Calculated properties

iridium tin oxide Ir3SnO8 (space group P2/m, no. 10), neutral Sn_Ir (site 2 of 2), cell size N_atoms = 24 / DFT-PBEsol / average outward displacement of the defect's nearest neighbors 0.070 Å / largest displacement of a host atom 0.095 Å
Ti2TaWN2 (space group P4mm), neutral N vacancy (next to 4 Ta, 1 Ti and 1 W), 24-atom cell / DFT-PBEsol / average outward displacement of the defect's nearest neighbors -0.089 Å / largest displacement of a host atom 0.412 Å